clean C54 TiSi2(001) surface, surface Ti atom (bonded to 8 Si, and to C of the adsorbate; 0.1 Å above the adsorbate-free surface's top heavy atom) beside intact adsorbed BMe3, θ = 0.64 nm⁻² by r²SCAN ΔSCF on r²SCAN+rVV10 geometries (remark: its lab check passed, but had no case like this; the thin slab distorts; the surface is metastable, as it has a lower form; a bond of the surface opens) → EB(Ti 2p3/2) − EB(substrate Ti 2p3/2) 0.78 eV, Ti 2p3/2 BE shift from the substrate line (initial-state part only) 1.22 eV, relaxation contribution to the Ti 2p3/2 chemical shift with respect to the substrate peak -0.44 eV
bare TiN(100), surface Ti atom (bonded to 5 N, and to Cl of the adsorbate; 0.1 Å below the adsorbate-free surface's top heavy atom; one of 3 alike) beside the adsorbed product of the step ZrCl4 → ZrCl3* + Cl*, coverage 0.86 per nm² by r²SCAN ΔSCF on r²SCAN+rVV10 geometries (remark: its lab check passed, but had no case like this; the product may have lower forms) → EB(Ti 2p3/2) − EB(substrate Ti 2p3/2) 0.07 eV, Ti 2p3/2 BE shift from the substrate line (initial-state part only) 0.15 eV, relaxation contribution to the Ti 2p3/2 chemical shift with respect to the substrate peak -0.08 eV